Calculated properties

Q: What does r²SCAN give for Hf_Ga in zinc-blende gallium monoarsenide (q = +1) (remark: such values missed their lab check; one k-point can split like atoms by about 0.3 eV)?
A: The ΔEB(As 3d) relative to the perfect crystal (initial state, mean of 4 atoms 2.6 Å from the defect centre) is 0.06 eV and the initial-state shift in As 3d core-electron binding energy (ΔCEBE) from its perfect-crystal value, for a single atom 4.7 Å from the defect center is 0.22 eV.